Crystal, Space group, Functional, Remark, Result
C22H42Si2, P-1, r²SCAN+rVV10, -, mean Bader effective charge QB of C -0.24 e
R-3m GeSb2Te4(0001) with a Fm-3m Na2Se(111) overlayer, -, r²SCAN+rVV10 with HSE06 band edges, this method missed its lab check, conduction-band offset (Na2Se minus GeSb2Te4) 2.13 eV